{"formula": "MgCd3S3Te", "sg": "Pmn21", "xc": "r2SCAN+D4", "CBM effective mass [m₀]": 0.18}
{"formula": "Li2MgTiSe4", "sg": "I-4", "xc": "LDA", "CBM effective mass [m₀]": 1.84}
{"formula": "Ag2SbAlS4", "sg": "I-4", "xc": "PBEsol", "CBM effective mass [m₀]": 0.69}
{"formula": "CaZrGeO5", "sg": "C2/c, No. 15", "xc": "HLE17", "CBM effective mass [m₀]": 0.72}
{"formula": "Pb2InO3F", "sg": "P4/nmm, No. 129", "xc": "vdW-DF3-opt1", "CBM effective mass [m₀]": 0.51}
{"formula": "gold(III) phosphate (AuPO4)", "sg": "I-4, No. 82", "xc": "LDA", "CBM effective mass [m₀]": 4.02}
{"formula": "RbKPb2S3", "sg": "Cm, No. 8", "xc": "LDA", "CBM effective mass [m₀]": 0.80}
{"formula": "Rb3AuCl2", "sg": "Immm", "xc": "r2SCAN", "remark": "doubtful", "CBM effective mass [m₀]": 0.95}
{"formula": "LiRuCl6", "sg": "P-1, No. 2", "xc": "PBEsol", "remark": "doubtful: the gap is so narrow that the bands may be inverted", "CBM effective mass [m₀]": 0.91}
{"formula": "CaAl2SiGeO8", "sg": "P3, No. 143", "xc": "LDA", "CBM effective mass [m₀]": 0.47}
{"formula": "Ba3NP", "sg": "P63/mmc, No. 194", "xc": "optPBE-vdW", "CBM effective mass [m₀]": 0.36}
{"formula": "Ga3Al2PAs4", "sg": "R3m, No. 160", "xc": "AM05", "CBM effective mass [m₀]": 0.08}
{"formula": "MgCu2HfTe4", "sg": "I-42m, No. 121", "xc": "PBEsol", "CBM effective mass [m₀]": 0.43}
{"formula": "Li2Ga2SSe3", "sg": "C2, No. 5", "xc": "r2SCAN", "CBM effective mass [m₀]": 0.30}
{"formula": "Pb2MgS2Se", "sg": "I4/mmm, No. 139", "xc": "r2SCAN", "CBM effective mass [m₀]": 0.28}
{"formula": "Lu2TaNbO8", "sg": "P2, No. 3", "xc": "r2SCAN", "CBM effective mass [m₀]": 4.13}